formula  space group  system  method  remark  result
rhombohedral I6 K2 Rb1 Y1  R3  -  PBEsol  doubtful  directional harmonic mean hole mass ⟨1/mh*⟩⁻¹ 1.020 mₑ
Be3HgTe4  P-43m  -  LDA  doubtful  average electronic part of the relative permittivity 9.236; directionally averaged long-wavelength refractive index 3.039
rhombohedral ordered ZnSi0.5Ge0.5Se3  R3  -1.5% uniaxial strain along [0001]  r2SCAN+D3(BJ)  -  mean atomic volume 21.6 A^3/atom
rhombohedral Bi1 Na1 O6 Zr2  R3  -  PBEsol  -  mean atomic volume 13.5 A^3/atom